First-principles data

DFT (PBEsol) run on trigonal HfZr₃Sb₂As₂ (P3m1), neutral missing Zr atom (site 3 of 3), 32-atom cell, from the pure elements finished: energy of formation = 3.1 eV
DFT (PBEsol) run on cubic Mn₂FeAl (F-43m), neutral antisite Mn on the Fe sublattice, 32-atom cell, from the pure elements (remark: doubtful) finished: energy of formation = 0.0 eV
DFT (PBEsol) run on cubic Ba₂PoMnO₆ (Fm-3m), neutral native Mn interstitial, 40-atom cell, from the pure elements (remark: not the ground state) finished: energy of formation = 3.1 eV
r2SCAN meta-GGA run on monoclinic Ca₃Pd₈Au (Cm), neutral missing Pd atom (site 1 of 4), 36-atom cell, from the pure elements finished: energy of formation = 1.2 eV
HSE06 hybrid DFT run on Ba4AgGe (C2/c), neutral C interstitial, 24-atom cell, from the pure elements (remark: doubtful: it includes the strain energy of another functional's geometry) finished: energy of formation = 1.6 eV
r2SCAN-L run on hexagonal MgY₂N (P6₃/mmc), neutral antisite Y on the Mg sublattice, 32-atom cell, from the pure elements (remark: doubtful: it includes the strain energy of another functional's geometry) finished: energy of formation = -0.1 eV
N12 run on trigonal Sc₆PdSi₂ (P31m), neutral missing Sc atom (11-fold site), 27-atom cell, from the pure elements (remark: doubtful: it includes the strain energy of another functional's geometry) finished: energy of formation = 2.6 eV
SevenNet-0 (machine-learned potential) run on tetragonal Nb₄WCr₃N₄ (P4mm), neutral missing Cr atom (site 3 of 3), 48-atom cell, from the pure elements finished: energy of formation = 2.0 eV